Task: estimate the r²SCAN+rVV10 result for VSnSe4 (P-3m1).
Answer: density of states within about 0.4 eV of the Fermi energy 0.462 states/eV per atom, near-E_F spin polarization 70.85 % and maximum local spin moment 1.525 Bohr magnetons

Q: What does DFT-r2SCAN give for BaSrTi2O6 (Pmma, no. 51) (superlattice with 2/2 periodicity)?
A: The theoretical density is 5.609 g/cc, the average nearest-neighbor distance ⟨d_NN⟩ is 2.127 Å, the cell parameter a is 5.593 Å, the length of lattice vector b is 3.951 Å, the c-axis lattice parameter is 11.16 Å and the mean bond length at the Ba site for 12-fold coordination is 2.815 Å.

Q: What does DFT-PBE give for ScVSiGe (P2_1, no. 4) (superlattice with 2/2 periodicity)?
A: The theoretical density is 5.063 g/cc, the average nearest-neighbor distance ⟨d_NN⟩ is 2.514 Å, the cell parameter a is 6.823 Å, the length of lattice vector b is 5.126 Å, the c-axis lattice parameter is 7.375 Å and the conventional unit cell angle β is 90.04 deg.

Q: What does DFT (LDA) give for Th2N2BrCl (P4mm, no. 99) (superlattice with 1/1 periodicity) (remark: doubtful)?
A: The harmonic mean of the directional hole effective masses is 1.050 m_e.

Q: What does DFT-PBEsol give for a sheet of WTe2 (two layers, turned 180°, Te over W)?
A: The calculated min. direct gap is 1.065 eV.

Task: estimate the PBE+D3(BJ) result for a 2D form of VSSe (double layer, interlayer rotation 180°, Se–Se eclipsed across the interface) (remark: doubtful).
Answer: binding energy per unit area between the two layers 0.623 J/m2

Q: What does revPBE give for TiNbRu2Al4 (P-4m2, no. 115)?
A: The heat of formation is -0.44 eV atom⁻¹.

Task: estimate the DFT-HSE06 result for B1 CsCl.
Answer: calculated energy band gap 6.25 eV
In the lab, CsCl (Pm-3m) shows a band gap of 8.3 eV.